When Al8Cr7Se20 [C2/m] is calculated with r²SCAN+rVV10, the volumetric mass density is 4.53 g/cm3, the decomposition energy (negative if stable) is 45 meV/atom, the cohesive energy is 4.01 eV atom⁻¹ and the electronic DOS g(EF) is 0.25 per eV per atom.
When the (21-30) surface of 2H-SiC [P63mc] is calculated with r²SCAN, the surface energy is 2.83 J m⁻². Measurements on SiC (phase not stated) find a mean surface energy of 2.8 J/m² (ceramic).
We ran r²SCAN on KSi18As6 [P-31m] and found that its ⟨γ⟩_Wulff is 0.37 J m⁻², its percentage area of the main crystallographic form in the equilibrium habit is 69 %, its Wulff shape flatness is 4.42, its elongation ratio of the Wulff shape is 1, its equilibrium crystal shape (ECS) sphericity Ψ is 0.64 and its E_f of a 5 nm nanoparticle is 0.018 eV atom⁻¹.
When Co2NiPt3 intermetallic [P-3m1] is calculated with r²SCAN (remark: the magnetic order is undecided), the largest atom-resolved magnetic moment is 2.17 μ_B, the μ0M is 0.87 T, the spin polarization ratio at the Fermi energy (absolute value) is 59 % and the energy of the lowest non-ferromagnetic order relative to the ferromagnetic state is 0.0 meV per magnetic atom.